Relaxed structures from a DFT study of these cases:
- O on N's site with added H near the interface of Si3N4 on the polar faces of GaN
- O on N's site near the interface of Si3N4 on the polar faces of GaN

They can include metastable forms and reference structures, such as a clean host or a free molecule. Learned potentials proposed many of the starting structures, and made any amorphous part.

A periodic cell (Ga75H21N145OSi50, charge -1), relaxed in HSE06:
292
Lattice="11.4786 0 0 -0.4415 11.4701 0 -0.2932 -0.2245 23.9293" pbc="T T T"
H 7.241 10.329 0.01
N 10.162 1.227 0.441
N 0.029 6.622 0.528
N 9.181 4.396 0.67
N 1.686 0.426 0.847
N 6.993 1.96 0.807
N 3.838 2.707 0.833
N 0.765 3.558 0.824
N 6.129 4.973 0.753
N 2.165 8.856 0.822
N 10.537 9.632 0.78
N 4.304 11.084 0.773
N 3.059 5.766 0.86
N 8.3 7.351 0.915
N 5.255 8.073 0.882
N 7.417 10.406 0.998
Ga 8.737 2.492 1.257
Ga 1.788 7.025 1.346
Ga 10.132 7.835 1.34
Ga 9.231 10.967 1.319
Ga 0.405 1.674 1.36
Ga 5.69 3.166 1.41
Ga 10.949 4.86 1.4
Ga 7.843 5.55 1.442
Ga 4.751 6.255 1.412
Ga 0.839 10.178 1.391
Ga 6.528 0.269 1.455
Ga 3.373 0.895 1.455
Ga 2.583 4.078 1.463
Ga 6.99 8.616 1.534
Ga 3.913 9.335 1.491
N 0.355 1.732 3.332
N 8.797 2.496 3.269
N 10.964 4.81 3.312
N 1.706 7.087 3.323
N 10.102 7.832 3.299
N 9.22 10.93 3.294
N 6.531 0.191 3.401
N 3.472 0.939 3.402
N 5.65 3.251 3.366
N 2.568 3.994 3.402
N 7.869 5.528 3.354
N 4.817 6.31 3.378
N 6.988 8.616 3.433
N 3.905 9.361 3.407
N 0.809 10.115 3.359
Ga 1.679 0.442 3.995
Ga 10.093 1.229 3.999
Ga 7.012 1.989 3.967
Ga 3.898 2.725 4.032
Ga 0.801 3.498 4.002
Ga 9.211 4.262 3.985
Ga 6.1 5.02 4.021
Ga 3.026 5.8 3.98
Ga -0.033 6.574 3.966
Ga 8.321 7.319 3.967
Ga 2.118 8.856 4.023
Ga 10.527 9.637 3.976
Ga 7.455 10.421 4.008
Ga 5.224 8.08 4.056
Ga 4.343 11.151 4.065
N 7.009 1.979 5.933
N 9.216 4.272 5.932
N 3.024 5.797 5.941
N -0.029 6.541 5.887
N 8.289 7.323 5.884
N 10.519 9.609 5.943
N 1.682 0.443 5.959
N 10.097 1.211 5.953
N 3.899 2.732 5.977
N 0.809 3.498 5.952
N 6.109 5.02 5.957
N 5.218 8.092 5.987
N 2.124 8.871 5.965
N 7.458 10.407 5.952
N 4.344 11.152 6.003
Ga 10.081 7.791 6.419
Ga 6.566 0.198 6.613
Ga 3.441 0.954 6.633
Ga 0.381 1.721 6.638
Ga 8.769 2.484 6.596
Ga 5.672 3.233 6.598
Ga 2.575 4.017 6.604
Ga 10.983 4.783 6.609
Ga 7.879 5.546 6.579
Ga 4.784 6.293 6.601
Ga 1.711 7.081 6.582
Ga 7.001 8.621 6.567
Ga 3.885 9.365 6.624
Ga 9.221 10.898 6.641
Ga 0.798 10.14 6.655
O 9.944 7.235 8.17
N 8.759 2.505 8.54
N 5.662 3.223 8.544
N 7.828 5.534 8.511
N 4.778 6.291 8.546
N 1.698 7.098 8.523
N 7.014 8.627 8.509
N 6.559 0.181 8.571
N 3.459 0.97 8.583
N 0.402 1.721 8.605
N 2.584 4.022 8.56
N 11.018 4.743 8.557
N 3.888 9.351 8.561
N 0.827 10.176 8.598
N 9.227 10.939 8.572
Ga 9.204 4.309 9.124
Ga -0.055 6.584 9.144
Ga 8.319 7.335 9.124
Ga 5.241 8.085 9.14
Ga 10.094 1.228 9.207
Ga 7.001 1.973 9.19
Ga 3.9 2.75 9.218
Ga 6.106 5.001 9.165
Ga 3.001 5.81 9.198
Ga 2.1 8.879 9.238
Ga 7.493 10.396 9.206
Ga 4.327 11.138 9.18
Ga 1.714 0.438 9.298
Ga 0.843 3.496 9.252
Ga 10.526 9.577 9.424
N 8.347 7.374 11.032
N 10.065 1.279 11.147
N 9.197 4.353 11.055
N 6.138 4.99 11.115
N 3.004 5.823 11.146
N -0.062 6.635 11.057
N 5.257 8.057 11.078
N 4.294 11.099 11.121
N 6.995 1.969 11.161
N 3.906 2.779 11.176
N 0.837 3.538 11.247
N 2.139 8.862 11.202
N 7.459 10.411 11.181
N 1.757 0.463 11.287
N 10.596 9.888 11.61
Ga 6.495 0.158 11.718
Ga 8.775 2.582 11.7
Ga 10.96 4.876 11.653
Ga 7.875 5.632 11.718
Ga 4.8 6.261 11.705
Ga 10.115 7.998 11.664
Ga 7.017 8.599 11.703
Ga 3.933 9.285 11.744
Ga 5.676 3.23 11.777
Ga 1.665 7.077 11.814
Ga 3.521 0.987 11.852
Ga 0.36 1.72 11.855
Ga 2.603 4.07 11.92
Ga 9.145 11.055 11.953
Ga 0.948 10.159 12.095
H 0.212 1.55 13.402
H 3.856 1.163 13.462
N 6.108 0.005 13.553
N 8.931 2.955 13.563
N 10.797 5.191 13.592
N 8.073 5.766 13.64
N 5.012 6.095 13.605
N 9.99 7.788 13.603
N 6.987 8.27 13.594
N 1.397 7.144 13.745
N 4.069 8.665 13.75
N 2.948 4.275 13.804
N 5.573 3.14 13.869
N 9.005 0.033 13.988
H -0.017 4.527 14.008
N 1.631 9.832 14.013
H 6.542 3.384 14.101
Si 9.152 4.574 14.081
Si 8.409 7.409 14.135
H 4.273 9.602 14.126
Si -0.228 6.838 14.248
Si 5.502 7.6 14.191
Si 4.553 4.643 14.356
H 0.451 2.657 14.463
Si 2.397 8.333 14.492
H 9.308 10.996 14.511
Si 5.558 1.333 14.555
Si 6.943 11.204 14.643
Si 8.811 1.734 14.738
N 0.558 3.39 15.169
N 7.22 1.394 15.298
Si 2.177 3.907 15.272
Si 0.912 10.595 15.281
N 1.518 0.804 15.524
N 9.209 4.327 15.75
N 10.683 10.64 15.692
N 3.367 2.735 15.85
N 4.643 0.452 15.908
N 10.092 1.839 15.927
N 5.698 7.641 15.907
N 8.472 7.86 15.851
N 6.581 10.175 15.933
N -0.39 6.785 16.01
N 4.7 4.825 16.091
Si 10.616 3.46 16.174
N 2.81 8.029 16.187
Si -0.105 0.803 16.284
Si 3.02 1.174 16.287
H 9.056 5.117 16.359
N 1.949 5.248 16.408
Si 7.04 8.587 16.429
Si 9.807 7.582 16.889
Si 4.385 7.922 16.905
N 1.296 10.031 16.924
Si 5.264 10.861 16.917
H 6.393 2.028 17.047
Si 4.532 3.334 16.982
Si 0.491 5.752 17.148
Si 3.445 5.389 17.204
Si -0.359 10.197 17.311
N 4.251 9.568 17.535
N 11.068 4.213 17.616
Si 2.518 9.153 17.605
N 5.682 2.342 17.715
H 6.811 6.047 17.838
N 2.589 1.353 17.932
N 10.305 8.909 17.941
N -0.146 0.314 18.011
N 9.401 6.432 18.086
N 4.071 6.689 18.105
N 7.087 8.763 18.149
N 6.845 0.114 18.175
N 3.501 3.998 18.206
H 2.038 0.614 18.339
N 0.605 6.743 18.587
H 8.747 2.14 18.667
Si 7.932 5.99 18.79
Si 2.675 2.726 18.939
Si 7.368 10.355 18.873
Si 10.063 3.888 19.048
Si 5.904 1.271 19.146
N 9.649 2.206 19.128
N 8.356 4.425 19.334
N 2.117 8.834 19.34
Si 10.364 0.681 19.422
Si 10.569 6.51 19.369
N 8.976 10.668 19.501
Si 10.108 9.292 19.637
Si 6.503 8.119 19.71
Si 4.278 6.27 19.821
Si 1.604 7.257 19.936
N 4.98 -0.073 19.951
N 1.301 3.024 19.965
N 3.814 2.287 20.123
N 10.931 4.976 20.075
N 5.428 4.896 20.177
N 7.498 6.853 20.242
N 2.565 5.853 20.27
N 9.897 7.768 20.317
N 4.899 7.918 20.27
N 6.639 9.747 20.312
N 6.398 2.475 20.357
Si 7.109 4.042 20.43
N 2.142 0.31 20.504
Si 1.125 4.652 20.608
N -0.024 9.882 20.587
Si 1.722 10.054 20.575
Si 3.775 0.724 20.797
Si 4.897 3.356 20.754
Si 4.785 9.735 20.796
Si 1.134 1.593 21.048
N 10.994 0.926 21.138
H -0.379 10.697 21.099
N 0.696 7.353 21.547
Si 8.691 7.363 21.462
H 0.151 8.213 21.497
N 3.144 9.88 21.667
Si 7.264 10.083 21.909
N 8.373 0.269 22.151
N 7.363 4.294 22.167
N 0.772 4.82 22.315
N 8.199 8.732 22.315
N 4.518 3.623 22.41
N 9.542 6.016 22.353
N 5.534 10.142 22.395
H 7.573 0.808 22.497
N 4.076 0.93 22.471
Si 9.81 1.248 22.506
N 1.679 2.295 22.531
N 10.124 3.023 22.516
H 5.49 6.106 22.557
Si -0.171 6.224 22.637
Si 8.969 4.384 22.829
Si 5.785 4.71 22.934
Si 3.428 2.396 23.043
Si 0.381 3.342 23.035
Si 4.056 10.822 22.954
H 1.93 8.644 23.732
H 10.175 9.395 23.691
H 7.96 7.282 23.835
H 4.99 7.898 23.793

A periodic cell (Ga75H21N145OSi50, charge -1), relaxed in HSE06:
292
Lattice="11.4786 0 0 -0.4415 11.4701 0 -0.2932 -0.2245 23.9293" pbc="T T T"
H 7.231 10.306 0.014
N 10.166 1.233 0.429
N 0.033 6.633 0.526
N 9.183 4.407 0.671
N 1.688 0.434 0.843
N 6.993 1.967 0.799
N 3.839 2.716 0.832
N 0.764 3.568 0.825
N 6.133 4.981 0.755
N 2.169 8.861 0.824
N 10.539 9.637 0.778
N 4.304 11.091 0.771
N 3.059 5.777 0.866
N 8.305 7.36 0.919
N 5.263 8.079 0.887
N 7.415 10.406 0.999
Ga 8.738 2.499 1.25
Ga 10.136 7.841 1.344
Ga 9.231 10.975 1.31
Ga 6.531 0.275 1.45
Ga 0.405 1.681 1.355
Ga 5.693 3.173 1.407
Ga 10.95 4.875 1.407
Ga 7.847 5.562 1.45
Ga 4.753 6.263 1.414
Ga 1.785 7.032 1.356
Ga 0.842 10.185 1.387
Ga 3.375 0.903 1.452
Ga 2.583 4.087 1.463
Ga 3.917 9.34 1.49
Ga 6.997 8.618 1.553
N 0.356 1.743 3.329
N 8.797 2.506 3.262
N 10.968 4.829 3.325
N 1.697 7.092 3.339
N 10.107 7.845 3.307
N 9.22 10.941 3.287
N 6.533 0.198 3.398
N 3.476 0.949 3.4
N 5.653 3.261 3.364
N 2.571 4.002 3.402
N 7.874 5.547 3.368
N 4.817 6.318 3.381
N 3.91 9.367 3.406
N 0.816 10.124 3.357
N 6.999 8.616 3.454
Ga 1.683 0.453 3.986
Ga 10.092 1.239 3.988
Ga 7.014 1.998 3.96
Ga 3.901 2.735 4.028
Ga 0.803 3.509 3.997
Ga 9.212 4.267 3.977
Ga 6.103 5.029 4.019
Ga 3.025 5.807 3.98
Ga -0.044 6.594 3.997
Ga 8.344 7.333 4
Ga 2.123 8.863 4.018
Ga 10.53 9.651 3.968
Ga 7.458 10.43 4.005
Ga 5.227 8.085 4.057
Ga 4.345 11.159 4.057
N 7.008 1.988 5.931
N 9.217 4.273 5.929
N 3.026 5.805 5.946
N -0.054 6.572 5.95
N 8.332 7.339 5.947
N 10.528 9.639 5.94
N 1.69 0.457 5.957
N 10.096 1.222 5.951
N 3.904 2.743 5.978
N 0.813 3.509 5.953
N 6.116 5.032 5.961
N 5.226 8.098 5.991
N 2.133 8.876 5.966
N 7.457 10.415 5.957
N 4.346 11.161 6
Ga 10.1 7.855 6.515
Ga 6.564 0.21 6.605
Ga 3.448 0.965 6.625
Ga 0.381 1.729 6.626
Ga 8.765 2.489 6.587
Ga 5.675 3.243 6.595
Ga 2.579 4.024 6.602
Ga 10.98 4.781 6.588
Ga 7.885 5.545 6.562
Ga 4.787 6.302 6.601
Ga 1.72 7.088 6.588
Ga 7.002 8.631 6.573
Ga 3.895 9.375 6.617
Ga 0.812 10.152 6.623
Ga 9.217 10.912 6.613
N 8.758 2.505 8.542
N 5.668 3.24 8.549
N 10.993 4.793 8.545
N 7.88 5.565 8.504
N 1.719 7.097 8.535
O 10.092 7.839 8.497
N 7.001 8.637 8.521
N 6.554 0.196 8.569
N 3.456 0.974 8.583
N 0.393 1.73 8.602
N 2.581 4.025 8.564
N 4.793 6.296 8.551
N 3.889 9.363 8.56
N 0.819 10.156 8.596
N 9.221 10.909 8.575
Ga 9.207 4.301 9.138
Ga 8.279 7.341 9.136
Ga 5.23 8.091 9.149
Ga 10.088 1.238 9.203
Ga 6.996 1.981 9.195
Ga 3.901 2.756 9.222
Ga 0.84 3.51 9.248
Ga 6.125 5.016 9.163
Ga 3.023 5.804 9.204
Ga -0.012 6.566 9.154
Ga 2.129 8.869 9.239
Ga 7.455 10.405 9.207
Ga 4.326 11.146 9.185
Ga 1.72 0.455 9.293
Ga 10.566 9.734 9.348
N 8.354 7.38 11.037
N 10.067 1.252 11.147
N 9.202 4.345 11.065
N 6.147 4.992 11.116
N -0.057 6.639 11.06
N 5.257 8.053 11.089
N 4.287 11.099 11.127
N 6.997 1.969 11.168
N 3.904 2.77 11.183
N 0.836 3.536 11.246
N 3.01 5.812 11.153
N 2.153 8.844 11.199
N 7.441 10.405 11.178
N 1.737 0.443 11.287
N 10.571 9.769 11.37
Ga 6.485 0.163 11.727
Ga 8.777 2.568 11.71
Ga 10.965 4.868 11.661
Ga 7.876 5.625 11.725
Ga 4.804 6.258 11.712
Ga 10.101 7.919 11.73
Ga 7.008 8.6 11.716
Ga 5.674 3.228 11.783
Ga 1.68 7.065 11.826
Ga 3.939 9.287 11.758
Ga 3.51 0.978 11.864
Ga 0.357 1.718 11.858
Ga 2.607 4.062 11.927
Ga 9.139 11.014 11.911
Ga 0.941 10.123 12.046
H 0.21 1.567 13.406
H 3.843 1.16 13.472
N 6.106 0.005 13.561
N 8.939 2.955 13.568
N 10.799 5.199 13.598
N 8.086 5.775 13.643
N 5.016 6.095 13.611
N 9.995 7.809 13.631
N 6.985 8.27 13.604
N 2.948 4.279 13.81
N 1.4 7.137 13.753
N 4.064 8.669 13.761
N 5.572 3.14 13.877
N 9.008 0.026 13.992
H -0.013 4.537 14.017
N 1.598 9.818 13.997
H 6.54 3.382 14.107
Si 9.156 4.575 14.088
H 4.271 9.604 14.139
Si 8.403 7.414 14.155
Si 5.498 7.601 14.202
Si -0.219 6.837 14.269
Si 4.552 4.643 14.363
H 0.45 2.664 14.466
Si 2.391 8.336 14.5
H 9.309 10.993 14.521
Si 5.559 1.334 14.565
Si 6.945 11.205 14.648
Si 8.817 1.729 14.741
N 0.556 3.399 15.17
N 7.225 1.395 15.299
Si 2.177 3.91 15.279
Si 0.906 10.597 15.274
N 1.519 0.806 15.519
N 10.681 10.645 15.692
N 9.209 4.33 15.756
N 4.643 0.454 15.913
N 10.095 1.843 15.929
N 3.367 2.738 15.854
N 5.697 7.644 15.915
N 8.471 7.863 15.862
N 6.578 10.177 15.937
N -0.39 6.788 16.021
N 4.701 4.829 16.096
Si 10.617 3.463 16.18
N 2.808 8.034 16.191
Si -0.102 0.806 16.286
Si 3.019 1.176 16.289
H 9.056 5.119 16.367
N 1.949 5.253 16.413
Si 7.037 8.592 16.439
Si 9.807 7.587 16.902
Si 4.382 7.926 16.912
N 1.296 10.034 16.917
Si 5.264 10.866 16.924
Si 4.532 3.337 16.986
H 6.396 2.035 17.051
Si 3.446 5.393 17.21
Si 0.492 5.753 17.159
Si -0.357 10.202 17.311
N 4.249 9.572 17.537
N 11.069 4.218 17.619
Si 2.516 9.16 17.608
N 5.683 2.346 17.717
H 6.814 6.053 17.842
N 2.586 1.358 17.932
N 10.307 8.915 17.944
N -0.143 0.318 18.011
N 9.403 6.436 18.094
N 4.07 6.694 18.109
N 6.845 0.12 18.177
N 3.501 4.002 18.208
N 7.088 8.768 18.155
H 2.036 0.62 18.343
N 0.606 6.748 18.591
H 8.744 2.146 18.671
Si 7.932 5.995 18.798
Si 2.675 2.73 18.942
Si 7.368 10.362 18.878
Si 5.903 1.277 19.15
N 9.65 2.212 19.124
Si 10.063 3.893 19.053
N 8.357 4.429 19.338
N 2.114 8.842 19.34
Si 10.366 0.688 19.423
Si 10.571 6.516 19.378
N 8.978 10.675 19.499
Si 10.108 9.3 19.641
Si 6.504 8.126 19.718
Si 4.28 6.275 19.826
Si 1.606 7.263 19.939
N 4.979 -0.067 19.951
N 1.302 3.032 19.965
N 3.818 2.291 20.121
N 10.932 4.98 20.077
N 5.429 4.902 20.175
N 7.499 6.859 20.248
N 2.567 5.859 20.271
N 9.897 7.776 20.319
N 4.899 7.924 20.272
N 6.64 9.754 20.314
N 6.399 2.481 20.359
Si 7.111 4.047 20.435
N 2.142 0.318 20.503
Si 1.127 4.657 20.612
N -0.024 9.89 20.589
Si 1.722 10.062 20.577
Si 3.775 0.73 20.799
Si 4.898 3.362 20.755
Si 4.785 9.742 20.799
Si 1.134 1.601 21.05
N 10.994 0.935 21.133
H -0.379 10.706 21.101
N 0.698 7.36 21.544
Si 8.693 7.371 21.468
H 0.154 8.22 21.496
N 3.144 9.889 21.666
Si 7.264 10.095 21.912
N 8.371 0.28 22.145
N 7.365 4.301 22.168
N 0.774 4.829 22.317
N 8.199 8.743 22.314
N 4.519 3.631 22.41
N 9.545 6.025 22.353
N 5.533 10.15 22.395
H 7.573 0.819 22.497
N 4.077 0.938 22.471
Si 9.812 1.256 22.504
N 1.679 2.304 22.53
N 10.124 3.033 22.513
H 5.491 6.112 22.556
Si -0.167 6.233 22.64
Si 8.971 4.394 22.832
Si 5.788 4.717 22.938
Si 3.428 2.404 23.043
Si 0.38 3.351 23.037
Si 4.056 10.829 22.956
H 1.933 8.64 23.734
H 10.18 9.398 23.689
H 7.96 7.293 23.84
H 5.007 7.906 23.799

A periodic cell (Ga75H21N145OSi50, net moment 1 μB), relaxed in HSE06:
292
Lattice="11.4786 0 0 -0.4415 11.4701 0 -0.2932 -0.2245 23.9293" pbc="T T T"
H 7.241 10.301 0.019
N 10.163 1.231 0.439
N 0.03 6.629 0.535
N 9.183 4.404 0.678
N 6.994 1.964 0.81
N 3.839 2.713 0.834
N 0.763 3.565 0.83
N 6.132 4.98 0.758
N 2.167 8.857 0.831
N 10.538 9.634 0.786
N 4.304 11.088 0.773
N 1.686 0.431 0.855
N 3.057 5.775 0.879
N 8.305 7.357 0.926
N 5.264 8.077 0.894
N 7.417 10.402 1.006
Ga 8.739 2.497 1.248
Ga 10.135 7.838 1.346
Ga 9.231 10.972 1.313
Ga 6.529 0.27 1.447
Ga 0.403 1.68 1.356
Ga 5.691 3.172 1.405
Ga 10.951 4.873 1.408
Ga 4.754 6.26 1.413
Ga 1.782 7.029 1.359
Ga 0.841 10.181 1.389
Ga 3.376 0.901 1.45
Ga 2.582 4.082 1.462
Ga 7.846 5.559 1.451
Ga 3.917 9.338 1.489
Ga 6.997 8.615 1.556
N 0.354 1.74 3.334
N 8.797 2.502 3.266
N 10.967 4.828 3.331
N 1.693 7.089 3.347
N 10.105 7.843 3.314
N 9.219 10.936 3.295
N 6.532 0.194 3.399
N 3.475 0.946 3.402
N 5.652 3.259 3.366
N 2.569 3.998 3.405
N 7.874 5.545 3.373
N 4.816 6.315 3.384
N 3.909 9.363 3.409
N 0.813 10.12 3.363
N 7 8.612 3.461
Ga 1.682 0.451 3.981
Ga 10.091 1.236 3.988
Ga 7.012 1.994 3.953
Ga 3.901 2.731 4.025
Ga 0.803 3.506 3.994
Ga 9.211 4.263 3.974
Ga 6.101 5.026 4.016
Ga 3.025 5.803 3.975
Ga -0.047 6.593 4.001
Ga 8.343 7.329 4.002
Ga 2.123 8.86 4.017
Ga 10.529 9.648 3.968
Ga 7.455 10.427 4.004
Ga 5.226 8.082 4.055
Ga 4.344 11.156 4.054
N 7.007 1.984 5.928
N 9.215 4.269 5.929
N 3.023 5.802 5.944
N 10.526 9.636 5.945
N 1.687 0.452 5.958
N 10.093 1.217 5.954
N 3.901 2.739 5.977
N 0.81 3.506 5.952
N 6.114 5.029 5.96
N -0.06 6.572 5.96
N 8.335 7.337 5.956
N 5.225 8.094 5.991
N 2.131 8.873 5.968
N 7.455 10.412 5.958
N 4.344 11.157 5.998
Ga 10.099 7.857 6.516
Ga 6.56 0.208 6.599
Ga 3.446 0.962 6.619
Ga 0.38 1.726 6.621
Ga 8.762 2.486 6.582
Ga 5.672 3.238 6.589
Ga 2.577 4.02 6.597
Ga 10.978 4.776 6.584
Ga 7.882 5.54 6.557
Ga 4.785 6.297 6.596
Ga 1.72 7.084 6.585
Ga 6.999 8.629 6.57
Ga 3.894 9.371 6.612
Ga 0.812 10.148 6.617
Ga 9.213 10.909 6.61
N 8.757 2.497 8.537
N 5.667 3.235 8.543
N 10.988 4.79 8.54
N 7.882 5.561 8.498
N 4.791 6.29 8.546
N 1.715 7.093 8.531
O 10.097 7.86 8.516
N 7.002 8.632 8.518
N 6.552 0.192 8.563
N 3.451 0.966 8.577
N 0.389 1.725 8.597
N 2.577 4.02 8.558
N 3.889 9.357 8.554
N 0.813 10.143 8.592
N 9.217 10.9 8.574
Ga 9.204 4.293 9.134
Ga 8.272 7.334 9.134
Ga 5.227 8.084 9.144
Ga 10.084 1.234 9.2
Ga 6.992 1.977 9.192
Ga 3.899 2.75 9.218
Ga 0.839 3.505 9.245
Ga 6.121 5.01 9.16
Ga 3.021 5.797 9.201
Ga -0.009 6.555 9.152
Ga 2.134 8.863 9.234
Ga 7.446 10.402 9.204
Ga 4.323 11.142 9.182
Ga 1.716 0.449 9.286
Ga 10.566 9.749 9.346
N 8.354 7.378 11.029
N 10.063 1.245 11.14
N 9.2 4.341 11.057
N 6.144 4.985 11.11
N 3.006 5.807 11.147
N -0.063 6.638 11.052
N 5.253 8.047 11.081
N 4.282 11.093 11.119
N 6.993 1.964 11.16
N 3.899 2.761 11.173
N 0.832 3.531 11.238
N 2.15 8.837 11.189
N 7.433 10.399 11.172
N 1.724 0.431 11.266
N 10.561 9.755 11.348
Ga 6.477 0.161 11.726
Ga 8.774 2.564 11.705
Ga 10.962 4.863 11.66
Ga 7.873 5.619 11.722
Ga 4.801 6.251 11.711
Ga 10.096 7.907 11.736
Ga 7.002 8.593 11.712
Ga 5.668 3.219 11.78
Ga 1.679 7.058 11.823
Ga 3.937 9.282 11.756
Ga 3.495 0.967 11.865
Ga 0.355 1.712 11.851
Ga 2.607 4.055 11.926
Ga 9.127 11.012 11.903
Ga 0.941 10.114 12.036
H 0.217 1.537 13.396
H 3.754 1.122 13.451
N 6.109 0.018 13.56
N 8.945 2.951 13.557
N 10.8 5.197 13.59
N 8.088 5.771 13.634
N 5.018 6.09 13.606
N 9.994 7.808 13.629
N 6.984 8.267 13.596
N 1.397 7.133 13.743
N 4.061 8.67 13.749
N 2.949 4.278 13.804
N 5.574 3.13 13.876
N 9.021 0.01 13.966
H -0.012 4.534 14.013
N 1.582 9.814 13.978
H 6.544 3.381 14.097
Si 9.158 4.571 14.084
H 4.268 9.602 14.134
Si 8.401 7.41 14.155
Si 5.496 7.598 14.199
Si -0.22 6.833 14.269
Si 4.552 4.641 14.364
H 0.456 2.656 14.466
Si 2.387 8.334 14.491
H 9.319 10.983 14.51
Si 5.599 1.34 14.591
Si 6.956 11.192 14.639
Si 8.836 1.723 14.73
N 0.558 3.399 15.161
N 7.253 1.385 15.301
Si 2.179 3.91 15.276
Si 0.903 10.596 15.265
N 1.525 0.803 15.515
N 9.211 4.325 15.749
N 10.679 10.645 15.684
N 3.37 2.74 15.85
N 4.657 0.463 15.91
N 10.106 1.839 15.917
N 5.696 7.644 15.909
N 8.469 7.856 15.859
N 6.585 10.173 15.931
N -0.391 6.784 16.016
N 4.701 4.829 16.094
Si 10.621 3.46 16.177
N 2.807 8.036 16.179
Si -0.095 0.803 16.287
Si 3.024 1.178 16.284
H 9.05 5.109 16.364
N 1.949 5.253 16.407
Si 7.037 8.587 16.44
Si 9.806 7.582 16.901
Si 4.38 7.925 16.906
N 1.292 10.026 16.904
Si 5.27 10.864 16.923
Si 4.533 3.338 16.988
H 6.41 2.047 17.066
Si 3.444 5.393 17.208
Si 0.492 5.75 17.158
Si -0.36 10.197 17.304
N 4.247 9.574 17.527
N 11.071 4.214 17.617
Si 2.514 9.159 17.603
N 5.685 2.35 17.721
H 6.813 6.049 17.843
N 2.59 1.357 17.928
N 10.304 8.912 17.939
N -0.141 0.313 18.007
N 9.402 6.43 18.092
N 4.066 6.696 18.105
N 6.844 0.118 18.176
N 3.499 4.002 18.206
N 7.085 8.767 18.153
H 2.046 0.615 18.341
N 0.604 6.747 18.588
H 8.74 2.144 18.684
Si 7.931 5.991 18.799
Si 2.677 2.727 18.942
Si 7.368 10.36 18.878
N 9.653 2.208 19.121
Si 10.064 3.89 19.053
Si 5.901 1.275 19.153
N 8.358 4.426 19.34
N 2.113 8.842 19.335
Si 10.367 0.684 19.421
Si 10.57 6.513 19.377
N 8.979 10.672 19.497
Si 10.109 9.296 19.639
Si 6.504 8.122 19.718
Si 4.279 6.274 19.825
Si 1.605 7.263 19.938
N 4.98 -0.072 19.952
N 1.306 3.029 19.968
N 3.822 2.287 20.118
N 10.934 4.977 20.077
N 5.429 4.9 20.177
N 7.499 6.857 20.248
N 2.566 5.859 20.27
N 9.896 7.773 20.318
N 4.898 7.923 20.27
N 6.641 9.751 20.315
N 6.401 2.478 20.363
Si 7.112 4.044 20.436
N 2.142 0.317 20.502
Si 1.129 4.656 20.612
N -0.024 9.887 20.586
Si 1.721 10.06 20.574
Si 3.775 0.726 20.799
Si 4.899 3.36 20.756
Si 4.785 9.737 20.799
N 10.994 0.932 21.136
Si 1.134 1.598 21.051
H -0.38 10.701 21.1
N 0.696 7.359 21.546
Si 8.692 7.37 21.469
H 0.152 8.219 21.497
N 3.143 9.885 21.666
Si 7.264 10.09 21.913
N 8.372 0.276 22.149
N 7.364 4.3 22.172
N 0.775 4.827 22.32
N 8.2 8.739 22.32
N 4.518 3.628 22.412
N 9.545 6.023 22.358
N 5.533 10.145 22.398
H 7.57 0.819 22.484
N 4.075 0.934 22.473
Si 9.81 1.254 22.502
N 1.677 2.299 22.535
N 10.123 3.029 22.52
H 5.488 6.113 22.561
Si -0.168 6.231 22.64
Si 8.971 4.392 22.834
Si 5.787 4.716 22.937
Si 3.428 2.402 23.043
Si 0.38 3.349 23.038
Si 4.055 10.825 22.953
H 1.929 8.636 23.74
H 10.176 9.393 23.697
H 7.962 7.291 23.846
H 5.01 7.905 23.806
